Task: estimate the EAM (force field) result for Fe<sub>6</sub>PtAg (space group P4/mmm).
Answer: lowest q = 0 optical phonon frequency ν<sub>opt</sub> (minus sign if imaginary) 97.37 cm^-1

Task: estimate the DFT (PBE) result for Ti<sub>5</sub>C<sub>2</sub>N<sub>3</sub> (space group C2/m).
Answer: DOS within ~0.2 eV of E<sub>F</sub> 0.351 states/eV per atom